DFT results

compound & system & functional & remark & minimum bond distance r$_{min}$(Al–C) [Å] & maximum Al–C bond length [Å] & shortest Al–O bond length to the surface [Å] & d$_{max}$(Al–O_surf) [Å] & z coordinate relative to the highest non-hydrogen atom of the slab without adsorbate [Å] \\
\hline
α-cristobalite SiO2(101) with 4.9 single silanols per nm² & Al atom (in C2H6AlO3; bonded to 2 C, and to 2 O of the surface) of the adsorbed product of the step O-AlMe2* + O3 → O-AlMe(CH2-OOOH)* (earlier: AlMe3 monomer binds at O-H and loses Me as CH4), coverage 0.61 per nm² & r2SCAN+rVV10 & the product may have lower forms & 1.96 & 2.00 & 1.76 & 1.94 & 0.9 \\